According to r2SCAN, MgZn3F8 in Cm, #8 has a 44 component of the elastic stiffness tensor in Voigt notation of 15.4 GPa, a 55 component of the elastic stiffness tensor in Voigt notation of 12.4 GPa, a 66 component of the elastic stiffness tensor in Voigt notation of 12.9 GPa, a 15 component of the elastic stiffness tensor in Voigt notation of 4.5 GPa, a 25 component of the elastic stiffness tensor in Voigt notation of -3.5 GPa and a 35 component of the elastic stiffness tensor in Voigt notation of 1.4 GPa.